Simulation summary

Task: estimate the PET-OMAD-S (machine-learned potential) result for SnGe (C2/m).
Answer: lowest optical phonon at the zone centre (negative if imaginary) 48.34 cm⁻¹

Q: What does PBE give for ScAlN2 (P3m1) (biaxially strained by +1.5% in the (0001) plane)?
A: The lowest optical phonon at the zone centre (negative if imaginary) is 215.2 cm⁻¹ and the mean electronic relative permittivity is 5.899.

Q: What does PET-MAD-S 1.6 (machine-learned potential) give for GeBiSbSe4 (I-4m2)?
A: The lowest optical phonon at the zone centre (negative if imaginary) is -147.3 cm⁻¹.

Q: What does PBE give for InAlP2 (P-4m2) (ε = +1% along [110], all other strain components zero)?
A: The lowest optical phonon at the zone centre (negative if imaginary) is 102.5 cm⁻¹.